Calculated properties

Within HSE, hexagonal AmGaO3 [P6_3/mmc] is found to have a computed band-gap energy of 2.07 eV.

triclinic PtS4V [P1] was studied in HSE, where its computed band-gap energy equals 1.13 eV.

Within HSE, K4Er3InO8 [R-3m] (remark: 4f levels left out) is found to have a computed band-gap energy of 4.53 eV.

Li2Mg2RuPdSn2 [P-4m2] was studied in HSE, where its computed band-gap energy equals 0.00 eV.

Within HSE, rhombohedral Ce3NaO8Rb4 [R-3m] is found to have a computed band-gap energy of 0.39 eV.

Within HSE, monoclinic Am2CCl2N2 [C2/m] is found to have a computed band-gap energy of 1.92 eV.

Within HSE, triclinic F6GeK2V [P-1] is found to have a computed band-gap energy of 3.49 eV.

Within HSE, cubic Ag3FO4S [P-43m] is found to have a computed band-gap energy of 2.58 eV.

Within r²SCAN+U, YFeIrO6 [P-31c] is found to have a computed band-gap energy of 0.21 eV.

Within HSE, rhombohedral Te3Y2 [R-3m] is found to have a computed band-gap energy of 1.51 eV.

Within HSE, tetragonal CuLa5S8 [I-4] is found to have a computed band-gap energy of 2.00 eV.

orthorhombic ordered Ba0.375Sr0.25Ca0.375 [Pmmn] was studied in r²SCAN, where its computed band-gap energy equals 0.00 eV.